According to HSE06, V_O with 2 N substituting for 2 adjacent O, near the amorphous La2O3/amorphous SiO2 interface (within non-crystalline La2O3, 0.5 Å from interface no. 1) (remark: one site in one model; shallow levels aren't counted) has a stable charge state at the VBM of amorphous La2O3 of 3 e and a defect charge state with the Fermi level at the conduction band edge of amorphous La2O3 of -2 e.